Simulation summary

LiAlN (space group P-3m1)
functional: r2SCAN meta-GGA
formation energy: -0.9 eV per atom

Zr4Sb2O (space group I4/mmm)
functional: r2SCAN meta-GGA
volume: 20 Å³ per atom

Ca16BiSi7O31F (space group Cm)
functional: r2SCAN, harmonic
lowest optical phonon at Γ (negative if imaginary) by r2SCAN: 64 cm⁻¹
highest phonon at Γ without the LO shift by r2SCAN: 964 cm⁻¹
lowest phonon among the waves that double the cell (negative if imaginary) by r2SCAN: 46 cm⁻¹
most imaginary phonon (negative, or 0 if there is none) by r2SCAN: 0 cm⁻¹
top of the phonon spectrum by r2SCAN: 1003 cm⁻¹
mean phonon frequency by r2SCAN: 397 cm⁻¹

Lu8O11 (space group Cc)
functional: DFT (PBEsol)
bulk modulus: 143 GPa